Calculated properties

formula  symmetry  case  theory  remark  result
4H-SiC  P63mc, no. 186  defect pair of a magnesium dopant on a silicon site and a vacant silicon site (Mg_Si–Va_Si), 4H, q = +1, S = 3/2, Si(k)–Si(k) sites, approx. C1 symmetry  DD-PBE0 on HSE06 geometries  a state with opposed spins is lower; the ground state is unsure  combined contribution of all carbon atoms to the net spin magnetisation 2.77 electrons; combined contribution of all magnesium atoms to the net spin magnetisation 0.05 electrons; combined contribution of all silicon atoms to the net spin magnetisation 0.18 electrons
Si  -  defect pair of substitutional carbon and substitutional nitrogen (C_Si–N_Si), charge state 0, total spin 1/2, approximate point group C3v  DD-PBE0 on HSE06 geometries  sensitive to the k-mesh  combined contribution of all carbon atoms to the net spin magnetisation 0.41 electrons; combined contribution of all nitrogen atoms to the net spin magnetisation 0.01 electrons; combined contribution of all silicon atoms to the net spin magnetisation 0.59 electrons
low quartz (SiO2)  -  defect pair of a carbon dopant on an oxygen site and a phosphorus dopant on a silicon site (C_O–P_Si), spin-1 center in the +1 charge state, symmetry close to C1  r2SCAN on HSE06 geometries  -  combined contribution of all carbon atoms to the net spin magnetisation 1.67 electrons; combined contribution of all oxygen atoms to the net spin magnetisation 0.27 electrons; combined contribution of all phosphorus atoms to the net spin magnetisation 0.05 electrons; combined contribution of all silicon atoms to the net spin magnetisation 0.01 electrons